First-principles data

Task: estimate the r2SCAN-D4/SMD//B3LYP-D4 result for the reaction [GeF4–F]⁻(aq) + H2O (Ge–F bond scission) (microsolvated by 3 additional waters, in pure water, associative channel) (remark: this method missed its lab check).
Answer: relative Gibbs energy of the pre-reactive complex (25 °C, separated reactants as zero) 17.2 kJ/mol, relative Gibbs energy of TS1 (Ge-O formation, 25 °C, separated reactants taken as zero) 25.5 kJ/mol, ΔG for forming the first intermediate, an adduct, from the separate reactants at 25 °C -35.2 kJ/mol, free energy of intermediate 2 (an adduct) with respect to the isolated reactants at 25 °C -21.8 kJ/mol, Gibbs free energy of TS3 (Ge-F bond cleavage and H transfer) relative to the separated reactants at 25 °C 25.8 kJ/mol and G(product complex) − G(separated reactants) at 25 °C -12.5 kJ/mol

Q: What does LC-ωPBE-D3(BJ)/SMD//B3LYP-D4 give for the solution-phase Si-Si bond oxidation of SiH(OH)2-SiH3 (Si cluster model, oxidizer: H2O2, solvent: water) (stepwise oxidative pathway, 1 M etchant, 3 added explicit waters) (remark: this method missed its lab check)?
A: The relative Gibbs energy of the pre-reactive complex (25 °C, separated reactants as zero) is 22.0 kJ/mol, the Gibbs activation energy ΔG‡ of TS1 measured from the separate reactants (3 H transfers with formation of the Si-O bond, 25 °C) is 77.5 kJ/mol, the ΔG of the adduct intermediate with respect to the separate reactants at 25 °C is 45.9 kJ/mol, the relative Gibbs energy of TS2 at 25 °C (forming Si–O, breaking Si–Si and O–O, 2 H transfers, separated reactants = 0) is 120.4 kJ/mol and the G(product complex) − G(separated reactants) at 25 °C is -525.0 kJ/mol.

Q: What does r2SCAN-D4/SMD//B3LYP-D4 give for Si nitride Si-N bond cleavage by H3PO4 + H3O⁺ (Si(OH)3-NH2 cluster, water as solvent) (microsolvated by 3 additional H2O, c(preassociated etchant) = 1 mol/L, associative path) (remark: this method missed its lab check)?
A: The relative Gibbs energy of the pre-reactive complex (25 °C, separated reactants as zero) is -26.6 kJ/mol, the relative Gibbs energy of TS1 (Si-O formation, 25 °C, separated reactants taken as zero) is -20.0 kJ/mol, the ΔG of the adduct intermediate with respect to the separate reactants at 25 °C is -48.2 kJ/mol, the Gibbs free energy ΔG at 25 °C of the second transition state, in which the Si–N bond breaks and H is transferred, referenced to infinitely separated reactants is -24.9 kJ/mol and the G(product complex) − G(separated reactants) at 25 °C is -99.2 kJ/mol.

Q: What does ωB97M-V/C-PCM//B3LYP-D4 give for the aqueous cleavage of the Si-O bond of Si(OH)-O at a corner of the cage Si4O6, whose other corners bear H (a cluster model of SiO2) by HF with H3O⁺ (microsolvated by 3 additional H2O, c(preassociated etchant) = 1 mol/L, associative path) (remark: this method missed its lab check)?
A: The relative Gibbs energy of the pre-reactive complex (25 °C, separated reactants as zero) is 44.8 kJ/mol, the ΔG‡(TS1) vs. separated reactants (Si–F formation + H transfer, 25 °C) is 64.0 kJ/mol, the ΔG of the adduct intermediate with respect to the separate reactants at 25 °C is 61.6 kJ/mol, the Gibbs free energy ΔG at 25 °C of the second transition state, in which the Si–O bond breaks and H is transferred, referenced to infinitely separated reactants is 55.8 kJ/mol and the G(product complex) − G(separated reactants) at 25 °C is -57.3 kJ/mol.

Task: estimate the r2SCAN-D4/SMD//B3LYP-D4 result for the aqueous cleavage of the Sn-O bond of Sn(OH)3-OZn(OH)(H2O)2 (a cluster model of an oxide of In, Ga, Zn or Sn, such as IGZO or ITO) by OH⁻ (3 further explicit waters, etchant at 1 mol/L, hydrolysis) (remark: this method missed its lab check; includes the metal's uptake of water; the metal may hold too few waters; forms with a further bridge, which can be much lower, were left out).
Answer: relative Gibbs energy of the pre-reactive complex (25 °C, separated reactants as zero) -137.0 kJ/mol, transition-state Gibbs energy with respect to the separated reactants (Sn–O scission, 25 °C) -80.9 kJ/mol and G(product complex) − G(separated reactants) at 25 °C -120.9 kJ/mol

Q: What does ωB97M-V/C-PCM//B3LYP-D4 give for the aqueous cleavage of the Si-F bond of Si(SiH3)3-F (a cluster model of silicon after a halogen's etch) by water (helped by F⁻) (microsolvated by 3 extra waters, 1 mol/L etchant, associative route) (remark: this method missed its lab check)?
A: The relative Gibbs energy of the pre-reactive complex (25 °C, separated reactants as zero) is 21.4 kJ/mol, the Gibbs activation energy ΔG‡ of TS1 measured from the separate reactants (2 H transfers with formation of the Si-O bond, 25 °C) is 44.0 kJ/mol, the ΔG of the adduct intermediate with respect to the separate reactants at 25 °C is 32.2 kJ/mol, the relative free energy of TS2 at 25 °C (Si-F cleavage, separated reactants taken as zero) is 48.3 kJ/mol and the G(product complex) − G(separated reactants) at 25 °C is 18.2 kJ/mol.

Q: What does ωB97M-V/C-PCM//B3LYP-D4 give for the aqueous cleavage of the Ge-F bond of [GeF5-F]²⁻ by acid hydrolysis with H3O⁺ (dissociative reaction path, 1 M etchant, 3 added explicit waters) (remark: this method missed its lab check)?
A: The relative Gibbs energy of the pre-reactive complex (25 °C, separated reactants as zero) is -3.3 kJ/mol, the Gibbs energy of the first transition state relative to the separated reactants (Ge-F breaks and H transfer, 25 °C) is 50.0 kJ/mol, the ΔG of INT relative to isolated reactants at 25 °C (bond broken, vacated site empty) is 45.5 kJ/mol, the ΔG‡(TS2) with respect to the separated reactants for Ge–O bond formation at 25 °C is 50.1 kJ/mol and the G(product complex) − G(separated reactants) at 25 °C is 1.1 kJ/mol.

Task: estimate the PBE0-D3(BJ)/SMD//B3LYP-D4 result for the aqueous cleavage of the Si-F bond of Si(OH)3-F by HO2⁻ (keeping its O-O bond) (3 further explicit waters, etchant at 1 mol/L, associative path) (remark: this method missed its lab check).
Answer: relative Gibbs energy of the pre-reactive complex (25 °C, separated reactants as zero) -25.9 kJ/mol, relative Gibbs energy of TS1 (Si-O formation, 25 °C, separated reactants taken as zero) 11.1 kJ/mol, ΔG of the adduct intermediate with respect to the separate reactants at 25 °C -16.1 kJ/mol, relative free energy of TS2 at 25 °C (Si-F cleavage, separated reactants taken as zero) 13.4 kJ/mol and G(product complex) − G(separated reactants) at 25 °C -19.8 kJ/mol

Task: estimate the r2SCAN-D4/SMD//B3LYP-D4 result for H2PO4⁻-assisted hydrolysis of the Si–O bond in SiF3-OSi(OH)3 (SiO2 cluster model) in aqueous solution (microsolvated by 3 extra waters, 1 mol/L etchant, associative route) (remark: this method missed its lab check).
Answer: relative Gibbs energy of the pre-reactive complex (25 °C, separated reactants as zero) -8.1 kJ/mol, ΔG for forming the first intermediate, an adduct, from the separate reactants at 25 °C -16.1 kJ/mol, free energy of intermediate 2 (an adduct) with respect to the isolated reactants at 25 °C -33.7 kJ/mol, G(INT3, adduct) − G(separated reactants) at 25 °C 12.5 kJ/mol, fourth transition-state free energy with respect to infinitely separated reactants (silicon–oxygen bond cleavage, 25 °C) 16.0 kJ/mol and G(product complex) − G(separated reactants) at 25 °C -3.4 kJ/mol

Task: estimate the ωB97M-V/SMD//B3LYP-D4 result for the aqueous Si(OH)3-OSiH3 + F⁻ reaction (Si–O cleavage, SiO2 cluster model) (microsolvated by 3 extra waters, 1 mol/L etchant, associative route) (remark: this method missed its lab check).
Answer: relative Gibbs energy of the pre-reactive complex (25 °C, separated reactants as zero) 10.1 kJ/mol, relative Gibbs energy of TS1 (Si-F formation, 25 °C, separated reactants taken as zero) 32.6 kJ/mol, ΔG of the adduct intermediate with respect to the separate reactants at 25 °C 24.5 kJ/mol, relative free energy of TS2 at 25 °C (Si-O cleavage, separated reactants taken as zero) 57.1 kJ/mol and G(product complex) − G(separated reactants) at 25 °C 26.5 kJ/mol

Q: What does r2SCAN-D4/SMD//B3LYP-D4 give for HF-induced Ge–H bond breaking in the SiGe model cluster GeH(SiH3)2–H in water (adduct-free direct pathway, 1 M etchant, 3 added explicit waters) (remark: this method missed its lab check)?
A: The relative Gibbs energy of the pre-reactive complex (25 °C, separated reactants as zero) is 30.2 kJ/mol, the free energy change at 25 °C from the separate reactants to the transition state for Ge-F bond making, Ge-H bond breaking and 4 H transfers is 130.9 kJ/mol and the G(product complex) − G(separated reactants) at 25 °C is 26.0 kJ/mol.

Q: What does ωB97M-V/C-PCM//B3LYP-D4 give for acid hydrolysis of the Si–N bond in the SiBN cluster model Si(OH)3-NHBH2 by aqueous H3O⁺ (microsolvated by 3 extra waters, 1 mol/L etchant, associative route) (remark: this method missed its lab check; probably too high, as the hydronium must stay beside the bond)?
A: The relative Gibbs energy of the pre-reactive complex (25 °C, separated reactants as zero) is 27.4 kJ/mol, the relative Gibbs energy of TS1 (Si-O formation, 25 °C, separated reactants taken as zero) is 88.6 kJ/mol, the ΔG of the adduct intermediate with respect to the separate reactants at 25 °C is 69.1 kJ/mol, the Gibbs energy change from the separated reactants to transition state 2 (Si–N bond scission accompanied by 2 hydrogen transfers) at 25 °C is 70.3 kJ/mol and the G(product complex) − G(separated reactants) at 25 °C is 6.4 kJ/mol.

Q: What does ωB97M-V/SMD//B3LYP-D4 give for the Si-N acid hydrolysis step in wet etching of H-rich nitride or polysilazane by aqueous H3O⁺ (cluster model SiH(NH2)2-NHSiH3) (microsolvated by 3 extra waters, 1 mol/L etchant, associative route) (remark: this method missed its lab check)?
A: The relative Gibbs energy of the pre-reactive complex (25 °C, separated reactants as zero) is -12.5 kJ/mol, the relative Gibbs energy of TS1 (Si-O formation, 25 °C, separated reactants taken as zero) is -1.7 kJ/mol, the ΔG for forming the first intermediate, an adduct, from the separate reactants at 25 °C is -24.0 kJ/mol, the free energy of intermediate 2 (an adduct) with respect to the isolated reactants at 25 °C is 4.7 kJ/mol, the G(INT3, adduct) − G(separated reactants) at 25 °C is -69.8 kJ/mol and the Gibbs free energy of TS4 (Si–O bond formation) relative to the separated reactants at 25 °C is -31.1 kJ/mol.

Task: estimate the ωB97M-V/SMD//B3LYP-D4 result for the aqueous cleavage of the Si-O bond of SiF3-OSi(CH3)3 (a cluster model of a silylated oxide or low-k film) by HF (microsolvated by 3 extra waters, 1 mol/L etchant, associative route) (remark: this method missed its lab check).
Answer: relative Gibbs energy of the pre-reactive complex (25 °C, separated reactants as zero) 27.2 kJ/mol, Gibbs activation energy ΔG‡ of TS1 measured from the separate reactants (2 H transfers with formation of the Si-F bond, 25 °C) 40.6 kJ/mol, ΔG for forming the first intermediate, an adduct, from the separate reactants at 25 °C 15.1 kJ/mol, ΔG‡ of TS2 measured from the separated reactants at 25 °C (Si–O formation with 2 H transfers) 33.5 kJ/mol, free energy of intermediate 2 (an adduct) with respect to the isolated reactants at 25 °C 0.0 kJ/mol and Gibbs free energy of TS3 (Si-O bond cleavage and H transfer) relative to the separated reactants at 25 °C 43.3 kJ/mol

Q: What does ωB97M-V/C-PCM//B3LYP-D4 give for the aqueous cleavage of the Hf-O bond of Hf(OH)3-OAl(OH)2(H2O) (a cluster model of doped or mixed HfO2) by HF2⁻ (extra explicit waters: 3, etchant: 1 M, path: new group binds to the metal first) (remark: this method missed its lab check; includes the metal's uptake of water; the metal may hold too few waters; forms with a further bridge, which can be much lower, were left out)?
A: The relative Gibbs energy of the pre-reactive complex (25 °C, separated reactants as zero) is -87.1 kJ/mol, the relative Gibbs energy of TS1 (Hf-F formation, 25 °C, separated reactants taken as zero) is -56.8 kJ/mol, the ΔG of the first intermediate (bond unbroken, new non-aqua ligand on the metal) vs. separated reactants at 25 °C is -143.7 kJ/mol, the ΔG‡(TS2) with respect to the separated reactants for Hf–F bond formation at 25 °C is -74.3 kJ/mol, the Gibbs free energy of the second intermediate (bond intact, new non-water ligand on the metal) relative to the separated reactants at 25 °C is -174.9 kJ/mol and the ΔG(separated reactants → Hf-O cleavage TS3) at 25 °C is -102.5 kJ/mol.

Task: estimate the LC-ωPBE-D3(BJ)/SMD//B3LYP-D4 result for the cleavage of the Si–C bond in Si(OH)2F-CH2SiH3 (model cluster for SiC or SiCO) by aqueous OH⁻ (microsolvated by 3 extra waters, 1 mol/L etchant, associative route) (remark: this method missed its lab check).
Answer: relative Gibbs energy of the pre-reactive complex (25 °C, separated reactants as zero) -16.2 kJ/mol, Gibbs activation energy ΔG‡ of TS1 measured from the separate reactants (2 H transfers with formation of the Si-O bond, 25 °C) 43.5 kJ/mol, ΔG of the adduct intermediate with respect to the separate reactants at 25 °C 6.4 kJ/mol, Gibbs free energy change ΔG on going from the separated reactants to the second TS (Si–C scission and hydrogen transfer) at 25 °C 111.5 kJ/mol and G(product complex) − G(separated reactants) at 25 °C -89.7 kJ/mol